Computed values

formula, space group, system, functional, result
Ba2SbCl, R-3m, -, r2SCAN+rVV10, static dielectric constant 15
Ca2SbI, R-3m, "gap: own, wavelength: 589, thickness: 500", r2SCAN+rVV10, calculated height of the onset of absorption above the band gap 0.45 eV; calculated Kane energy of the transition across the least direct gap 1.08 eV; spread of the onset of absorption between polarisations 0.20 eV; absorption coefficient at 589 nm 8.15 per μm; limiting solar efficiency of a film 500 nm thick 18.2 %; refractive index at 589 nm 3.19